Computed values

rhombohedral Sr2Zr7O16 in R-3, no. 148; HSE06 hybrid DFT; net magnetic moment μ 0.00 μB per atom
hexagonal CaTe in P63/mmc, no. 194; r2SCAN meta-GGA; rigidity modulus 25 GPa; Young modulus 63 GPa
monoclinic BaTi5GaN2 in C2/m, no. 12; the learned potential PET-MAD, at its own relaxed structure and not DFT's; volume after relaxation with a machine learning potential 17.21 Å³ per atom; formation energy ΔEf with structures relaxed and evaluated by a machine-learned interatomic potential -1.035 eV per atom; MLIP energy above competing phases (MLIP-relaxed structures) 105 meV/atom
rhombohedral Pb2SbBr in R-3m, no. 166, (10-17) facet; r2SCAN meta-GGA; surface energy per unit area 0.25 J m⁻²